Simulation summary

Formula & Symmetry & Method & max. long-lived d moment (PM state) [μ_B] & max. d-shell μ$_{inst}$ [μ_B] & Quasi-particle mass in units of the bare band mass \\
\hline
Pd3Ni7 & C2/m & PBEsol+DMFT & 0.472 & 1.047 & 2.684 \\